Calculated properties

Crystal, System, Functional, Remark, Result
"indium zinc oxide (amorphous, 1 In per 1 Zn)", "36 Zn atoms, defect-free, quenched sample 5", LAK on r²SCAN geometries, such values missed their lab check; a learned potential made the glass, mean size of the quadrupole coupling C_Q of ⁶⁷Zn (over all) 22.5 MHz; mean size of the quadrupole coupling C_Q of ⁶⁷Zn (over the 29 bonded to 4 O) 22.4 MHz; mean size of the quadrupole coupling C_Q of ⁶⁷Zn (over the 6 bonded to 5 O) 18.1 MHz
post-reaction complex of the ligand exchange Ti(CH3)Cl3 + Zn(C2H5)2 → Ti(C2H5)(CH3)Cl2 + Zn(C2H5)Cl in the gas phase, singlet, ωB97X-D3(BJ), -, entropy at 298 K and 1 bar relative to the separated reactants -161.6 J/(mol K); Cl-Zn distance (additional bond between the two reactants) 2.30 Å; Cl-Zn Mayer bond order (additional bond between the two reactants) 0.54; total Hirshfeld charge on the first reactant's atoms -0.20 e